DFT results

alpha-quartz SiO2 (P3_221), fluorine incorporated on the oxygen sublattice next to magnesium incorporated on the silicon sublattice, defect charge -1, C1 point symmetry by r2SCAN -> F-Si bond distance at the defect site 1.610 Å, total magnetic moment (spin contribution) 0 μ_B
H-elimination step cyclo[CCH(O)CH2CH2CCHCH2CH]* → cyclo[CCH(O)CH2CH2CCHCHCH]* + H* on an Rh(211) slab by rev-vdW-DF2 (remark: this method missed its lab check) -> transition-state energy relative to the adsorbed reactant 0.48 eV
a free-standing (110) film of 8 cation layers cut from polar orthorhombic (Pca21) HfO2, polar axis c, with 1 H2O taken up on each face per 36 Å² cell by r2SCAN+rVV10 (remark: not checked against measurements) -> tensile surface stress along the 5.04 Å in-plane lattice vector (compression negative) -1.88 N/m, in-plane surface stress normal to the 5.04 Å lattice vector (positive = tensile) 0.88 N/m, absolute shear surface stress along the 5.04 Å lattice vector 0.01 N/m
amorphous Al2O3 with 7.2 F per nm², ligand transfer F* + BCl3 → Cl* + BFCl2, which hands Cl to a top Al atom (originally bonded to 2 O and 2 F), 1.11 nm² cell by RPBE//r2SCAN+rVV10 (remark: not checked against measurements; one patch of a glass that a learned potential made; the surface is metastable, as it has a lower form) -> pre-reaction adsorption energy, negative for a bound state 0.24 eV, reaction energy from the separated reactants to the separated products -0.25 eV, reaction energy from the separated reactants to the adsorbed products, before desorption -0.21 eV, product desorption energy -0.04 eV
a-InGaZnO4 obtained at a quenching rate of 270 K ps⁻¹, O atom (neighbours Ga at 1.81 Å (which has 4 O), Ga at 1.88 Å (5 O), Zn at 1.97 Å (5 O)), pristine, quenched model 4, 1 eV broadening, energies calibrated against the measured ZnO peak by r2SCAN with half a core hole (remark: such values missed their lab check; a learned potential made the glass) -> O K-edge XANES onset energy at σ = 0.25 Mb 533.04 eV, spectral centroid E_c of the oxygen K-edge absorption in the range 528 to 548 eV 539.07 eV, energy of the 1st of 4 peaks in the oxygen K-edge X-ray absorption spectrum 535.9 eV, hν at the 2nd of 4 O K-edge absorption maxima 539.6 eV, oxygen K-edge NEXAFS peak position (3rd peak out of 4) 541.3 eV, O K-edge XAS peak position (4th of 4 peaks) 545.7 eV
bimolecular surface reaction of Al(CH3)2 and RuF5 adsorbates to Al(CH3)2F and RuF4 adsorbates on the (0001) face of ruthenium by harmonic transition-state theory on optB88-vdW//rev-vdW-DF2 (remark: the same calculation in rev-vdW-DF2 missed its lab check on barriers; only an estimate, as no saddle converged; a reactant or product has no intact minimum) -> 200 °C forward rate constant per site at unit coverages, log10(k/s⁻¹) 13.0, 300 °C forward rate constant per site at unit coverages, log10(k/s⁻¹) 13.1, 400 °C forward rate constant per site at unit coverages, log10(k/s⁻¹) 13.1
Sn at the Σ17 (530)[001] STGB in bcc Mo, substituted for the most compressed Mo atom, one solute atom per 0.87 nm² of grain boundary by r2SCAN (remark: this method missed its lab check) -> segregation energy relative to a substitutional site in bulk Mo (negative = favorable segregation) -0.04 eV
Ru(acac)2(CO)2 adsorbed on Ru/Si-terminated CsCl-type RuSi(110), acac: acetylacetonate by rev-vdW-DF2 -> shortest interfacial C–Ru bond, adsorbate C to surface Ru 2.02 Å, shortest interfacial O–Ru bond, adsorbate O to surface Ru 2.18 Å, largest C-C bond length inside the adsorbate 1.51 Å, r_max(Ru–O), adsorbate-internal bonds 2.09 Å, r_max(C–O), adsorbate-internal bonds 1.29 Å, r_max(Ru–C), adsorbate-internal bonds 2.00 Å
Si (Fd-3m), [110] compression with full transverse and shear relaxation by r2SCAN -> true compressive stress at 12% compression 22.9 GPa, true compressive stress at 14% compression 24.9 GPa, true compressive stress at 15% compression 24.5 GPa, true compressive stress at 16% compression 23.7 GPa
gaseous MoCl(NH2), name: amidochloromolybdenum by B2GP-PLYP-D3(BJ)//ωB97X-D3(BJ) (remark: not checked against measurements) -> vertical IP 8.08 eV, adiabatic ionization energy 7.64 eV
Al3Zr (I4/mmm), random vacancies on the Al sublattice, tetragonal D0_23, overall defect site fraction 2.9/100, or 4% on the aluminum sublattice by r2SCAN on PBEsol geometries -> approximate percentage of the projected density of states at E_F on Zr atoms 77 %, approximate percentage of the projected density of states at E_F on Al atoms 23 %
fluorinated monoclinic ZrO2(-111), with 18.0 F per nm², ligand transfer F* + Hhfac → hfac* + HF, which hands hfac to a top Zr atom (originally bonded to 5 F and 3 O), 1.33 nm² cell by r2SCAN+rVV10 (remark: the starting site has a lower form; the surface is metastable, as it has a lower form) -> new O–Zr bond length in the product 2.08 Å
Mg/h-BN (one Mg atom, pristine unsupported monolayer) by HSE06+rVV10 on r2SCAN+rVV10 geometries (remark: the same calculation in r2SCAN+rVV10 missed its lab check) -> adsorption energy at the most stable site, relative to the isolated atom (positive = bound) 0.16 eV, saddle-point energy for permeation relative to the free atom 6.81 eV